{"formula": "perovskite SrTiO3:Zr (7 Zr_Ti per 8 f.u.)", "case": "single quasi-random supercell, zero stress", "xc": "HSE06 on r2SCAN+rVV10 geometries", "remark": "not checked against measurements", "energy relative to 0.125 perovskite SrTiO3 + 0.875 perovskite SrZrO3 [meV per formula unit]": 43.3}